Q: What does PBEsol give for La2W2O9 (space group P-1)?
A: The formation energy per atom is -2.9 eV per atom.
When it is measured, the formation enthalpy is -3707 kJ/mol.

Task: estimate the r2SCAN+D3(BJ) result for Mg2Sc2Ag3Zn (space group P-4m2).
Answer: formation energy per atom -0.3 eV per atom

Q: What does PBEsol give for In8Bi4Se3S (space group C222)?
A: The formation energy per atom is -0.2 eV per atom.

Q: What does r2SCAN give for orthorhombic La-Rh-Ga compound La$_2$Rh$_2$Ga (space group Cmce)?
A: The formation energy per atom is -0.8 eV per atom.

Q: What does r2SCAN give for monoclinic HfTiN (hafnium titanium nitride) (space group C2/m)?
A: The formation energy per atom is -1.4 eV per atom.

Q: What does SevenNet-l3i5 (machine-learned potential) give for hexagonal Y-Zr compound YZr$_3$ (space group P6$_3$/mmc)?
A: The formation energy per atom is 0.1 eV per atom.

Q: What does r2SCAN give for monoclinic ordered MgTe$_{0.5}$S$_{2.5}$ (space group C2/c)?
A: The formation energy per atom is -0.7 eV per atom.

Task: estimate the rVV10 result for a sheet of AsP (space group C2/m) (1 layer).
Answer: formation energy per atom 0.2 eV per atom

Task: estimate the HSE06 result for Fe2S3 (space group R-3c) (remark: doubtful: it includes the strain energy of another functional's geometry).
Answer: formation energy per atom -0.1 eV per atom

Task: estimate the r2SCAN result for cubic antiperovskite Sr$_3$SnO.
Answer: formation energy per atom -1.7 eV per atom

Task: estimate the r2SCAN result for tetragonal La-Pd-In compound LaPd$_4$In$_2$ (space group I4/mmm).
Answer: formation energy per atom -0.8 eV per atom

Task: estimate the N12 result for Cu4Al (space group I4/m) (remark: doubtful: it includes the strain energy of another functional's geometry).
Answer: formation energy per atom -0.1 eV per atom

Q: What does r2SCAN+SOC give for monoclinic Y$_2$ScIrGa$_3$SnGe (space group Pm)?
A: The formation energy per atom is -0.8 eV per atom.

Q: What does PBEsol give for monoclinic Sc3SeTeS (space group C2/c, monoclinic)?
A: The formation energy per atom is -1.6 eV per atom.

Task: estimate the r2SCAN result for Sr2NiPdIn2 (space group Pmn21).
Answer: formation energy per atom -0.5 eV per atom

Q: What does PET-OMAD-S (machine-learned potential) give for monoclinic Cu$_4$AlGa$_2$BS$_8$ (space group C2)?
A: The formation energy per atom is -0.6 eV per atom.